Simulation summary

| Compound | Symmetry | System | Theory | Remark | Result |
|---|---|---|---|---|---|
| GaScInN3 | Cc | - | SOGGA11 | doubtful | orientationally averaged effective hole mass (harmonic average) 2.891 mₑ |
| RuCoCu<sub>2</sub>Al<sub>6</sub> | #156 | neutral hydrogen in an interstitial position, 30-atom supercell | r²SCAN+rVV10 | - | DOS near E<sub>F</sub> (about ±0.4 eV) 0.312 states/eV per atom |
| Ti<sub>2</sub>CuAl<sub>3</sub>(10-10) | #194 | d<sub>slab</sub> = 4.4 Å | EAM (force field) | - | surface energy γ 1.09 J/m^2 |
| TiAl3-type Pd3In | I4/mmm | Lu substituting for Pd (site 1 of 2), 16.7% Lu | PBEsol+DMFT | - | maximum long-time d-shell magnetic moment in the paramagnetic phase 0.014 μ_B; max. instantaneous d moment 0.701 μ_B |
| LiTl | #221 | - | DFT-PBEsol | - | DOS near E<sub>F</sub> (about ±0.2 eV) 0.335 states/eV per atom; average Fermi velocity 13.18 10⁵ m/s |
| Ca<sub>3</sub>Ir<sub>4</sub>Ge<sub>4</sub> | #217 | neutral boron in an interstitial position, 33-atom supercell | DFT-PBEsol | - | DOS near E<sub>F</sub> (about ±0.4 eV) 0.344 states/eV per atom |
| Ba<sub>3</sub>Au | #63 | - | PET-OMAD-S (machine-learned potential) | doubtful: it relaxed to a cell whose proportions differ from the given one's by over 8% | volume 44.0 Å3/atom |
| BaSb<sub>2</sub>B<sub>2</sub>O<sub>7</sub> | #155 | - | DFT-r2SCAN | - | computed energy band gap 2.90 eV |
| MgZr<sub>2</sub>In | #123 | - | DFT-HSE06 | - | DOS near E<sub>F</sub> (about ±0.4 eV) 0.668 states/eV per atom |
| Ta<sub>3</sub>Ru<sub>2</sub>Al(110) | #123 | d<sub>slab</sub> = 6.3 Å | DFT-r2SCAN | - | ⟨d<sub>NN</sub>⟩ 2.647 Å; height difference between the highest and lowest nuclei in the film 4.732 Å; minimum interatomic distance 2.564 Å |
| GaAlNAs(100) | #31 | d<sub>slab</sub> = 6.9 Å | r²SCAN+D4 | - | surface energy γ 0.88 J/m^2 |
| Co<sub>2</sub>TiSnO<sub>6</sub> | #146 | - | DFT-PBEsol | - | ΔE<sub>f</sub> -1.64 eV per atom |
| SrPd<sub>2</sub>In | #194 | neutral strontium vacancy, 32-atom supercell, elemental reference states | r²SCAN+SOC | doubtful: it includes the strain energy of another functional's geometry | formation energy E<sub>f</sub> 3.49 eV |
| MgSc<sub>3</sub>Ni<sub>2</sub>(110) | #123 | d<sub>slab</sub> = 6.7 Å | r²SCAN+rVV10 | doubtful | DOS near E<sub>F</sub> (about ±0.2 eV) 0.719 states/eV per atom |
| TlSO2F | #11 | - | SevenNet-0 (machine-learned potential) | - | bulk modulus B<sub>0</sub> 18 GPa |
| HgNO3I | Pnma | neutral Li interstitial, 48-atom cell, from the pure elements | r²SCAN+D3(BJ) | doubtful: a missing or small moment may come from starting with too little spin, or none | formation energy E<sub>f</sub> -1.55 eV |